Simulation summary

crystal, space group, case, functional, remark, result
CH₃C(CH)CH₃* dissociation to CH₃C(C)CH₃* + H* at the (111) surface of nickel, -, -, RPBE//rev-vdW-DF2, not checked against measurements, ΔrE for separately adsorbed species -0.46 eV
aqueous [CrCl4(H2O)2]⁻, -, "octahedral, quartet", B3LYP-D4/C-PCM with no outer waters, -, maximum harmonic frequency ω_max 3801 cm-1
the aqueous cleavage of the Hf-O bond of HfF3-OSi(OH)3 (a cluster model of a silicate of Hf) by acid hydrolysis with H3O⁺, -, "3 further explicit waters, etchant at 1 mol/L, hydrolysis", ωB97M-V/SMD//B3LYP-D4, "this method missed its lab check; includes the metal's uptake of water; the metal may hold too few waters; forms with a further bridge, which can be much lower, were left out", "reactant-complex free energy at 25 °C, referenced to the free reactants -58.2 kJ mol⁻¹; Gibbs energy of the activated complex for hafnium–oxygen bond rupture minus that of the isolated reactants at 25 °C -30.0 kJ mol⁻¹; Gibbs energy ΔG of the post-reactive complex relative to the reactants at infinite separation (25 °C) -61.9 kJ mol⁻¹"
RuCl₂(CO)₂ on I-precovered Ru(0001) (4.9 I/nm²), -, 1.02 nm² surface supercell, rev-vdW-DF2, -, net charge of the adsorbed species by Bader analysis -0.53 e; Δφ on adsorption 0.48 eV; ω_max of the adsorbate (harmonic) 2000 cm-1
gamma-InSe, R3m, "P-on-Se substitution, 3a site, 3-fold coordinated by In, average neighbour distance 2.65 Å, with elemental reservoirs", r2SCAN+rVV10 with HSE06 band edges, not checked against measurements, defect formation energy E^f for a mid-gap Fermi level 1.55 eV; defect charge state q (EF at midgap) -1 e
gas-phase dissociation MoCl5(SMe)⁻ → MoCl5 + SMe⁻, -, -, ωB97M-V//ωB97X-D3(BJ), not checked against measurements, ΔE of dissociation at 0 K 3.43 eV
bare GaAs(110), -, "surface Ga atom (bonded to 3 As, and to N of the adsorbate; 0.1 Å below the adsorbate-free surface's top heavy atom; one of 2 alike) beside the adsorbed product of the step Hf(NMe2)4 → Hf(NMe2)3* + NMe2*, coverage 0.74 per nm²", HSE06 ΔSCF on r2SCAN+rVV10 geometries, "its lab check passed, but had no case like this; the product may have lower forms", XPS chemical shift of Ga 2p3/2 from the substrate component -0.22 eV
a-InGaZnO₄ obtained at a quenching rate of 270 K ps⁻¹, -, "In atom (bonded to 5 O; 3.81 Å from the defect) at interstitial H (charge +1; as a hydroxyl; nearest metals Zn at 2.4 Å, Zn at 2.6 Å, In at 2.7 Å, Ga at 3.0 Å and In at 3.0 Å)", r2SCAN meta-GGA, "such values missed their lab check, which had only other elements; a learned potential made the glass; includes a lasting rearrangement of the glass", ¹¹⁵In nuclear quadrupole coupling constant (C_Q) 328 MHz; quadrupolar asymmetry parameter ηQ 0.26
rutile-structured TiO₂ with Ti-site Si substitution (1 in 8 f.u.), -, "(110) film clamped to the lattice of RuO2, space group P1, the ideal rutile cell's axes a ≤ b, single domain at 0 K and fixed strain", DFT (PBEsol), "the same calculation in r2SCAN+rVV10 missed its lab check; a very soft mode makes the permittivity uncertain normal to the film; for one orientation of the dopants; the cell is polar, so this may be a frozen ferroelectric's response; undoped rutile TiO2 comes out much too soft", lowest principal static k-value 81.1; second-largest principal static dielectric constant 167; largest eigenvalue of the static dielectric tensor 266
the product complex of the gas-phase reaction Si(CH3)2(N(CH3)2)2 + Si(OH)2(OSiH3)2 → Si(CH3)2(N(CH3)2)(OSi(OH)(OSiH3)2) + HN(CH3)2, -, singlet; second reactant: a molecular model of a geminal silanol; surface modeled: silica, ωB97M-V//ωB97X-D3(BJ), not checked against measurements, enthalpy relative to the separated reactants at 298 K -125.8 kJ mol⁻¹
gas-phase dissociation isoprene⁺ → CH3C(CH2)CCH2⁺ + H, -, "parent molecule: 2-methyl-1,3-butadiene", ωB97M-V//ωB97X-D3(BJ), not checked against measurements, ΔE of dissociation at 0 K 2.88 eV
"β-Si₃N₄(0001) terminated by 6.0 NH₂ and 6.0 NH per nm², after substitution of 6.0 NH₂ per nm² by Br", -, surface unit cell of 1.50 nm², r2SCAN+rVV10, -, "pre-modification mean Bader charge of surface Si that becomes bonded to 1 added Br 3.22 e; ⟨q_Bader⟩ after modification, surface Si coordinated by 1 added Br 3.13 e; mean Si–N back-bond length before modification, for back bonds that stay intact, surface Si bonded to 1 of the added Br 1.723 angstrom; mean Si–N back-bond length after modification, intact back bonds of surface Si bonded to 1 added Br 1.709 angstrom"
AlF₃/α-AlF₃(011̄2) with one AlF₃ unit added, -, "reaction Al* + 3 F* + 3 Hacac(g) → Al(acac)3(g) + 3 HF(g) at the added Al atom (originally bonded to 5 F), surface unit cell of 1.92 nm²", ωB97M-V//r2SCAN+rVV10, r2SCAN+rVV10 missed its lab check on which materials etch, ΔE_overall per atom removed 1.98 eV
amorphous In-Ga-Zn oxide (In:Ga:Zn = 1:1:4), -, "O atom (bonded to 1 Ga and 2 Zn; to 1 Ga and 3 Zn without the defect; 3.91 Å from the defect) at an O vacancy (charge 0; the missing O was bonded to 2 In and 2 Zn; nearest metals In at 1.8 Å, In at 2.2 Å, Zn at 2.4 Å, Zn at 3.0 Å and Zn at 3.4 Å)", LAK on r2SCAN geometries, such values missed their lab check; a learned potential made the glass; it may ionize in a larger cell, ¹⁷O quadrupolar coupling constant C_Q -3.90 MHz
"initially bare Cu(111), then modified (added Cl: 4.6 per nm²)", -, "recoil ejection of CuCl from the surface, kick along the outward normal to the group CuCl as a whole with ligands that it shared with its neighbours, which has 9 Cu-Cu and 2 Cl-Cu bonds to the surface and whose Cu lies 1.82 Å below the highest atom, 0.66 nm² cell at 0 K", r2SCAN molecular dynamics, this method missed its lab check on differences between elements' cohesive energies; the threshold for a recoil of one of its atoms alone could be quite different, critical recoil energy 4.88 eV; threshold recoil energy divided by the unrelaxed removal energy 1.01
baddeleyite-type HfO₂, -, "Cr-on-Hf substitution, charge +2, spin 1, about C1 symmetry, nucleus: O with 3 Hf at 2.05 to 2.14 Å, 5.23 Å from the atom with the most spin", r2SCAN on HSE06 geometries, "a lower, rearranged state exists; in a test radical the isotropic part was over 25% off the all-electron value", Fermi contact hyperfine coupling a_iso of ¹⁷O -9.34 MHz; anisotropic ¹⁷O hyperfine coupling constant b (A∥ = a + 2b) -9.24 MHz
diamond (C), -, "substitutional Ni impurity, q = +1, spin S = 1/2", r2SCAN + T-matrix, "not checked against measurements; leaves out scattering by the defect's spin or reorientation; rough, as its spin state depends on the k-points; rough, as a distortion around the defect is nearly unstable", phonon-scattering resonance frequency f_res 2.8 THz
3C-SiC, -, "Cr-on-Si substitution, ground-state structure at each charge state q", HSE06 hybrid DFT, not checked against measurements, "hydrostatic strain-induced shift in formation energy for charge state q = +1 at ΔV/V = -1.5%, with EF at the valence band maximum 21 meV; hydrostatic strain-induced shift in formation energy for charge state q = +1 at ΔV/V = +1.5%, with EF at the valence band maximum -20 meV; strain-induced change in formation energy of the defect in charge state +1 with the Fermi level at the valence band maximum, most favourable orientation, (001) biaxial strain of -2% 64 meV; E_form(ε = -1%) − E_form(ε = 0), uniaxial σ ∥ [110], q = +1, EF = EV, lowest-energy orientation 65 meV; E_form(ε = +1%) − E_form(ε = 0), uniaxial σ ∥ [110], q = +1, EF = EV, lowest-energy orientation 22 meV"
cubic tantalum carbide (TaC), Fm3̄m, migration of the Ru interstitial, RPBE on r2SCAN geometries, not checked against measurements, "activation energy for migration in three dimensions 1.13 eV; formation energy of the highest transition state for Ru migration, referenced to bulk Ru 9.81 eV"
O occupying an interstitial site at the CsCl-type NiAl Σ5 (310)/[001] symmetric tilt grain boundary, -, 3.86 solutes per nm² of boundary, LAK + Landauer transport, the same calculation in r2SCAN missed its lab check on pure metals' clean boundaries; the solute changed the boundary's structure, "increase in resistance-area product over the clean boundary 0.419 fΩ m²; area-specific resistance 1.01 fΩ m²; ⟨R⟩, average electron reflection probability 50.2 %; area-normalized Landauer conductance 0.4958 ×10¹⁵ S/m²"
Cu2O, Pn-3m, K on Cu's site, DD-RSH-CAM, -, only stable charge state q 0.00 e
gaseous Hthd, -, "name: 2,2,6,6-tetramethyl-3,5-heptanedione (enol)", PBE0-D3(BJ)//ωB97X-D3(BJ), -, vertical IE 8.62 eV; adiabatic ionisation potential (AIP) 8.20 eV
amorphous Ga-Zn mixed oxide with a molar Ga-to-Zn ratio of 1:5, -, "Zn atom (neighbours O at 1.84, 1.85 and 1.93 Å; nearest metal Zn at 2.78 Å; 4.46 Å from the defect) at an O vacancy (charge +1; the missing O was bonded to 5 Zn; nearest metals Zn at 2.2 Å, Zn at 2.2 Å, Zn at 2.3 Å, Zn at 2.4 Å and Zn at 2.7 Å)", r2SCAN meta-GGA, not checked against measurements; a learned potential made the glass; it may ionize in a larger cell; the isotropic part lacks core polarization; this form is never the stable one in HSE06, isotropic ⁶⁷Zn hyperfine coupling constant 13.9 MHz; zinc-67 principal hyperfine parameter A of smallest magnitude 12.7 MHz; principal ⁶⁷Zn hyperfine coupling constant of intermediate magnitude 13.8 MHz; largest-magnitude ⁶⁷Zn A-tensor principal component 15.1 MHz
non-crystalline In–Ga–Zn oxide with [In]:[Ga]:[Zn] = 1:1:2, -, "H atom (neighbours Zn at 1.78 Å (which has 5 O); nearest O at 2.14 and 2.38 Å) with the most spin in its sphere at interstitial H (charge 0; as H on metal; nearest metals Zn at 1.8 Å, Ga at 2.7 Å, Zn at 2.9 Å, In at 2.9 Å and In at 3.2 Å)", LAK on r2SCAN geometries, a learned potential made the glass; the structure isn't a minimum in HSE06; this form is never the stable one in HSE06, s-channel spin population in the atom's projector augmented-wave sphere 0.283 electrons
N(CH₃)₂* dissociation to CH₃NCH₂* + H* at the (111) surface of iridium, -, -, harmonic transition-state theory on r2SCAN+rVV10//rev-vdW-DF2, the same calculation in rev-vdW-DF2 missed its lab check on barriers, "log10(kf/s⁻¹) at 200 °C 10.1; log10(kf/s⁻¹) at 300 °C 10.6; log10(kf/s⁻¹) at 400 °C 10.9; log10 of the reverse rate constant in s⁻¹ at 300 °C, per site at unit coverages 4.7"
non-crystalline In–Ga–Zn oxide with [In]:[Ga]:[Zn] = 2:1:2, -, "In atom (bonded to 5 O at 2.07 to 2.13 Å), pristine, quenched model 4", HSE06 on r2SCAN geometries, "such values missed their lab check, which had only other elements; a learned potential made the glass", ¹¹⁵In nuclear quadrupole coupling constant (C_Q) 217 MHz
amorphous Al₂O₃ surface with an OH density of 7.2 nm⁻², -, "MoO2Cl2 adsorbed on a full inhibitor layer of butylamine (bound by BuNH2 + OH* → C4H10N* + H2O; 3.6 per nm²), 1.11 nm² surface unit cell", r2SCAN+rVV10, not checked against measurements; one patch of a glass that a learned potential made; the slab has a lower form, molecular ΔE_ads (negative for binding) -0.97 eV
Al on Ti's site in amorphous Ru50Ti50, -, mean over sites, RPBE on r2SCAN geometries, not checked against measurements; a learned potential made the glass; only 1 site gave a value; sites were chosen for an easy hop of the host's atom, binding energy to a neighboring Ti vacancy (positive = attractive) 0.08 eV; vacancy-mediated migration barrier into an adjacent Ti vacancy 1.06 eV
"initially bare Mo(110), after adsorbing 7.2 Cl per nm²", -, 0.84 nm² cell, r2SCAN+rVV10, -, "pre-modification mean Bader charge of surface Mo that becomes bonded to 1 added Cl -0.07 e; ⟨q_Bader⟩ after modification, surface Mo coordinated by 1 added Cl 0.19 e; ⟨d(Mo–Mo)⟩ of the intact back bonds before modification for surface Mo bonded to 1 of the added Cl atoms 2.695 angstrom; final mean length of surviving Mo–Mo back bonds at surface Mo coordinated by 1 added Cl 2.685 angstrom"
cubic Rh, Fm3̄m, "(5 1̄ 1) facet, unreconstructed (100) vicinal", DFT (PBEsol), not checked against measurements, work function φ 5.0 eV
"aqueous conversion of [Bi(H2PO4)(H2O)7]²⁺ (square antiprismatic, singlet, ligand bound by 1 phosphoryl O, protonated at phosphoryl O ×2) to [Bi(H2PO4)(H2O)5]²⁺ (pentagonal pyramidal, singlet, ligand bound by 1 phosphoryl O, protonated at phosphoryl O ×2)", -, "balanced by liquid water; ligand, in any protonation state: phosphate", r2SCAN-D4/SMD//B3LYP-D4 with no outer waters, not checked against measurements, ΔG⦵ at 25 °C 10.9 kJ mol⁻¹
"hydroxylated MgO(111) with 13.1 bridging OH/nm², plus 8.7 adsorbed HF/nm²", -, "removal of one surface atom as MgF2(g), surface unit cell of 0.92 nm²", r2SCAN+rVV10, "not checked against measurements; a rebuilt layer, which a real surface needn't reach; an upper bound", "lowest-energy removal cost among the sites examined, any ligands taken off the surface 7.39 eV"